* Cs2LiAgBr4 (P-4m2): DFT-r2SCAN computed E_gap 3.36 eV
* alpha-Ta2C: isotropic Eliashberg theory in PBEsol isotropic Migdal–Eliashberg critical temperature 0.0 K [measured: superconducting temperature = 3.26 K]
* NiH (P6_3mc): DFT-r2SCAN calculated density 7.25 g/cm^3, signed distance to the hull of all other phases (positive above) 26 meV/atom, cohesive energy Ec 3.48 eV atom⁻¹, DOS(EF) 0.36 per eV per atom
* K2Pd(CN)4 (C2/m): DFT-HSE06 magnetization M 0.00 μB/atom
* ordered Cd0.8Zn0.2Te (I-4): r2SCAN+rVV10 magnetization M 0.00 μB/atom
* PtTe2 (P-3m1): r2SCAN+rVV10 spectrally averaged (700–1350 nm) volume-normalised absorption of a small nanosphere in water 4.1 μm² per μm³, spectrally averaged (400–700 nm) volume-normalised absorption of a small nanosphere in water 13.9 μm² per μm³
* LaPdHg (P-62m): DFT-r2SCAN calculated density 10.38 g/cm^3, signed distance to the hull of all other phases (positive above) -20 meV/atom, cohesive energy Ec 3.62 eV atom⁻¹, DOS(EF) 0.70 per eV per atom
* AlTaO4 (C2/m): r2SCAN, Reuss's bound at 300 K bulk modulus in the Reuss approximation at T = 300 K from the r2SCAN meta-GGA 196 GPa
* GaHf2GeTe2 (P-4m2): DFT-PBEsol phonon-limited resistivity along the most conductive direction at 300 K 13.87 μΩ-cm, electrical resistivity anisotropy ratio (max/min) 4.68, resistivity due to phonon scattering at 77 K, calculated with Ziman's formula 2.95 μΩ-cm, phonon-limited (1/ρ)(dρ/dT) at T = 300 K 0.36 % per K, electron momentum relaxation time at 300 K (Drude model) 19.3 fs, PBEsol plasma energy 3.67 eV
* Rb2Ti6O13 (C2/m): DFT-HSE06 formation energy per atom -3.05 eV atom⁻¹
* 1T-TiTe2 (P-3m1): DFT-r2SCAN calculated density 5.82 g/cm^3, signed distance to the hull of all other phases (positive above) -36 meV/atom, cohesive energy Ec 3.90 eV atom⁻¹, DOS(EF) 0.39 per eV per atom [measured: density = 6.28 g/cm³, cohesive energy = 3.84 eV per atom (heats of formation)]
* SrCu2As2 (I4/mmm): r2SCAN, from the optical spectrum intraband plasma frequency 3.69 eV
* SrCaRhH6 (F-43m): DFT-PBEsol calculated density 3.99 g/cm^3, DOS(EF) 0.15 per eV per atom
* PbInCl3 (R3c): r2SCAN, of the electrons alone, at long wavelengths linear birefringence 0.202, refr. index 2.194
* Sr3Hg8Tl3Te2 (R-3m): r2SCAN+rVV10 magnetization M 0.00 μB/atom
* NaNH2 (C2): r2SCAN+D3 calculated density 1.67 g/cm^3 [measured: NaNH2 (Fddd): density = 1.39 g/cm³ (298 K)]
* TiGeO4 (Cmmm): DFT-r2SCAN high-frequency dielectric constant 5.38, wavenumber of the lowest optical phonon at the Γ point 118 cm-1, highest optical phonon frequency for q → 0 including the nonanalytic term 826 cm-1
* ErNb4C5 (P6_3/mmc): DFT-r2SCAN calculated density 8.28 g/cm^3, signed distance to the hull of all other phases (positive above) 53 meV/atom, DOS(EF) 0.40 per eV per atom
* ScCl2 (R3m): DFT-PBEsol (remark: the magnetic order is undecided) magnetization M 0.32 μB/atom
* scheelite-type PbMoO4: r2SCAN+rVV10 incompressibility 80 GPa [measured: bulk modulus = 71 GPa]
* Li2AuAl (F-43m): r2SCAN, from the optical spectrum intraband plasma frequency 7.89 eV
* InSnSeCl (Pmn2_1): DFT-r2SCAN effective hole mass mh* along the direction of largest mass 9.08 m₀, splitting between the top two valence bands at the VBM 0.32 eV, minimum energy separation to the next conduction band for states near the CBM 0.66 eV, closest approach in energy of the top valence band to the next lower band around the VBM 0.00 eV, r2SCAN mean in-plane electron effective mass me* 0.18 m₀
* BaHBr (P4/nmm): r2SCAN+rVV10 effective hole mass mh* along the direction of largest mass 2.59 m₀, splitting between the top two valence bands at the VBM 0.94 eV, minimum energy separation to the next conduction band for states near the CBM 1.06 eV, closest approach in energy of the top valence band to the next lower band around the VBM 0.70 eV, average effective mass of the heavier carrier 1.12 m₀, ⟨m*⟩(heavier carrier)/⟨m*⟩(lighter carrier) 2.17
* Os2AgAu2Al3 (P4mm): DFT-r2SCAN computed E_gap 0.00 eV